At the r2SCAN+rVV10 level, C6H8Be2F6N4 [C2/c, #15] shows an energy spacing of the two uppermost valence bands of 0.00 eV.

According to r²SCAN, YSiBO5 [P3_121, #152] has an Y-site V_zz of -15.9 ×10²¹ V/m², an electric field gradient asymmetry η at the yttrium nucleus of 0.35, a Si-site V_zz of -4.00 ×10²¹ V/m², an electric field gradient asymmetry η at the silicon nucleus of 0.90, a B-site V_zz of 0.69 ×10²¹ V/m² and an electric field gradient asymmetry η at the boron nucleus of 0.64.

At the r²SCAN level, B11 TiAu [P4/nmm, #129] shows an average imaginary part of the interband relative permittivity (800–2500 nm) of 28.

At the r²SCAN level, Ag3BiF6 [P2_1/c, #14] shows a distance to the convex hull of 55 meV per atom, a cohesive energy (E_coh) of 3.31 eV atom⁻¹, a theoretical density of 6.74 g/cm^3 and a DFT+SOC formation energy of -1.629 eV atom⁻¹.

According to r²SCAN, IrPt5 [C2/m] has an average imaginary part of the interband relative permittivity (800–2500 nm) of 73.

At the r2SCAN+U level, Y2Co2O7 [R-3, #148] shows an avg. Bader vol. (Y) of 11.6 Å^3, an avg. Bader vol. (Co) of 7.0 Å^3 and an avg. Bader vol. (O) of 11.7 Å^3.

At the r²SCAN level, Y4PdS2 [Cmcm, #63] shows a S-site V_zz of -0.22 ×10²¹ V/m², an electric field gradient asymmetry η at the sulfur nucleus of 0.28, an abs(C_Q) for S of 0.362 MHz and a highest nuclear quadrupole resonance frequency of sulfur of 0.183 MHz.

According to r2SCAN+rVV10, K4CeTb3S8 [R-3m, #166] has an energy offset ΔE to the next same-spin valence band of 2.02 eV and a separation of the valence-band edges of the two spin channels of 2.00 eV.

At the r²SCAN level, Ca3Zn4Al2 [C2/m] shows a mean atomic volume of 21.7 A^3/atom.

At the r2SCAN+rVV10 level, Rb3Mg2NpS6 [C2/m] shows a NN Np–S separation of 2.63 Å, a NN Mg–S separation of 2.65 Å and a NN Rb–S separation of 3.26 Å.

At the r2SCAN+rVV10 level, CsRbSnSe2S [C2/m, #12] shows a m_e* of 0.51 m₀.

According to r2SCAN+rVV10, C16H12N4O2S [P-1, #2] has a NN C–H separation of 1.08 Å, a nearest-neighbour spacing d(C–C) of 1.22 Å, a NN O–N separation of 1.23 Å, a NN C–N separation of 1.34 Å and a NN N–S separation of 1.61 Å.

According to r²SCAN, Ce2WC2 [P4_2/mnm, #136] has a mean energy of the filled carbon 2p states measured from the Fermi level of -3.45 eV.

According to r2SCAN+rVV10, NaCu2AuCl8 [P2/m] has an electron DOS effective mass of 14 m₀, an effective DOS N_c (T = 300 K) of 1.3e+21 per cm³, a separation between the lowest conduction band and the next one of the same spin of 0.00 eV, an effective hole mass of 11 m₀, a valence band DOS mass of 9.2 m₀ and an effective DOS N_v (T = 300 K) of 7e+20 per cm³.

According to r²SCAN, Sc3MgIn4 [I4/mmm] has a NN Sc–In separation of 3.09 Å and a NN Mg–In separation of 3.13 Å.

At the r2SCAN+U+rVV10 level, Tl5FeCl8 [F-43m, #216] shows a magnetization M of 0.00 μB per atom.

At the r²SCAN level, SrRhPtGe2 [P4/nmm, #129] shows a formation energy of -0.85 eV atom⁻¹.

At the r2SCAN+rVV10 level, luzonite-type In0.25Ga0.75As shows an avg. Bader vol. (In) of 22.2 Å^3, an avg. Bader vol. (Ga) of 16.9 Å^3 and an avg. Bader vol. (As) of 29.5 Å^3.

At the r²SCAN level, LaNiGa11 [C2/m] shows an average Bader charge of La of 1.47 e, an average Bader charge of Ni of -0.39 e and an average Bader charge of Ga of -0.10 e.

According to r2SCAN+U, HgCr2(P2O7)2 [P-1, #2] has a NN P–O separation of 1.49 Å, a NN Cr–O separation of 1.92 Å and a NN Hg–O separation of 2.14 Å.

According to r²SCAN, BaSrMg10 [Pmmm] has a plasma energy ħω_p of 4.33 eV, an RMS Fermi velocity of 6.09 ×10⁵ m/s, a ρ_0λ product of 17.5 ×10⁻¹⁶ Ω m², a smallest principal plasma frequency of 3.96 eV, a maximum plasma frequency of 4.87 eV and a figure of merit ρλ along the optimal transport axis of 14.4 ×10⁻¹⁶ Ω m².

At the r2SCAN+rVV10 level, La4IrS3 [Cmmm, #65] shows a per-atom electron population of the occupied S(3p) states of 4.5 and a mean energy of the filled sulfur 3p states measured from the Fermi level of -4.34 eV.

At the r2SCAN+U level, CeAm2TaO6 [P21/c] shows a per-atom electron population of the occupied Am(5f) states of 6.8, a normalized first moment of the occupied Am 5f projected density of states about the VBM of -0.20 eV, a per-atom electron population of the occupied Ta(5d) states of 2.4, a normalized first moment of the occupied Ta 5d projected density of states about the VBM of -6.71 eV, a per-atom electron population of the occupied O(2p) states of 4.8 and a normalized first moment of the occupied O 2p projected density of states about the VBM of -5.35 eV.

According to r2SCAN+rVV10, Bi2MgSe4 [R-3m, #166] has an electron DOS effective mass of 0.25 m₀, an effective DOS N_c (T = 300 K) of 3.1e+18 per cm³, an E_CB2 − E_CB1 of 0.55 eV, an effective hole mass of 0.54 m₀, a valence band DOS mass of 0.52 m₀ and an effective DOS N_v (T = 300 K) of 9.3e+18 per cm³.

According to r2SCAN+rVV10, Tb7PtI12 [R-3, #148] has a stiffness coefficient c11 of 46.9 GPa, a stiffness coefficient c12 of 13.9 GPa, a stiffness coefficient c13 of 14.2 GPa, a stiffness coefficient c33 of 42.7 GPa, a stiffness coefficient c44 of 16.2 GPa and a stiffness coefficient c14 of 3.5 GPa.

According to r2SCAN+U+rVV10, Li2PbMnBr6 [R3, #146] has an in-plane (ab) electron effective mass of 1.6 m₀ and an electron effective mass along the c axis of 5.8 m₀.

According to r²SCAN, Ba2Sr3Ga2 [C2/m, #12] has a stiffness coefficient c11 of 26.9 GPa, a stiffness coefficient c12 of 11.4 GPa, a stiffness coefficient c13 of 12.7 GPa, a stiffness coefficient c22 of 27.3 GPa, a stiffness coefficient c23 of 4.9 GPa and a stiffness coefficient c33 of 26.9 GPa.

At the r2SCAN+rVV10 shifted to the HSE06 gap level, K3Fe2Se4 [Pnma, #62] shows a calculated absorption onset relative to the band gap of 0.11 eV, a direct absorption onset at α = 10 μm⁻¹ of 2.71 eV, a direct-transition absorption coefficient α(589 nm) of 0.00 per μm and an ideal solar cell efficiency for a 0.5 μm thick absorber with direct absorption only of 11.6 %.

At the r²SCAN level, ScRh6P4 [P-6, #174] shows a per-atom electron population of the occupied Sc(3d) states of 1.8, a mean energy of the filled scandium 3d states measured from the Fermi level of -2.98 eV, a per-atom electron population of the occupied Rh(4d) states of 8.2, a mean energy of the filled rhodium 4d states measured from the Fermi level of -3.39 eV, a per-atom electron population of the occupied P(3p) states of 3.4 and a mean energy of the filled phosphorus 3p states measured from the Fermi level of -5.47 eV.

At the r²SCAN level, Pd6Al2Ge [P4_2/mnm, #136] shows a density of states at the Fermi level of 0.41 per eV per atom.

According to r²SCAN, MgPdRh2O6 [Cmmm] has a magnetic polarization J of 0.18 T and a spin polarization of the density of states at the Fermi level of -77 %.

According to r²SCAN, Y6PtSe2S3 [C2/m, #12] has a stiffness coefficient c11 of 176 GPa, a stiffness coefficient c12 of 32.6 GPa, a stiffness coefficient c13 of 37.1 GPa, a stiffness coefficient c22 of 145 GPa, a stiffness coefficient c23 of 78.1 GPa and a stiffness coefficient c33 of 133 GPa.